DFT results

- Pd₂Ga₃ [P6₃/mmc]: optB88-vdW calculated E_gap 0.00 eV
- C₁₄H₁₈Br₂N₂Pd [P1̄], at 4 GPa: HSE06+D3(BJ) calculated direct band gap 3.911 eV
- Fe6AlGe2 [P-62m]: rMGGAC net magnetic moment μ 1.62 Bohr magnetons per atom
- Al7PAs2Sb4 [R3m]: PET-OMAD-S (machine-learned potential) bulk modulus B 58 GPa
- Ru₂Co₅Ni₃ [P3m1]: PBEsol+DMFT largest paramagnetic-state d-shell local moment at long times 1.088 Bohr magnetons, maximum equal-time d-shell moment 1.717 Bohr magnetons, quasiparticle mass renormalization 2.186
- CrTi₅ZrN₇ [R3m]: r²SCAN-L electronic density of states near the Fermi level (within about 0.4 eV) 0.384 states/eV per atom, near-EF spin polarization -6.14 %, largest local magnetic moment (spin contribution) 2.340 Bohr magnetons
- BAl4N2P3 [I-4m2]: HSE06 (remark: doubtful: it includes the strain energy of another functional's geometry) enthalpy of formation -0.71 eV atom⁻¹
- Hg₂CdTe₃ [I4/mmm]: HSE06 calculated E_gap 0.00 eV